Q: What does HSE06 give for the w-BN (101̄0) surface (8.9 Å thick layer)?
A: The electron affinity is 2.04 eV.
Experiment gives BN (cubic, F-43m) an electron affinity of -0.3 eV.

Task: estimate the PBE result for the orthorhombic BiInBa₂ (1 1 0) surface (#38) (7.2 Å thick layer).
Answer: electron affinity 2.58 eV

Task: estimate the PBE result for the rhombohedral ScLiS₂ (112̄0) surface (#166) (3.7 Å thick layer).
Answer: electron affinity 3.36 eV

Q: What does HSEsol give for an atomically thin sheet of 1T-Sc₂CCl₂ (1-layer)?
A: The electron affinity is 4.77 eV.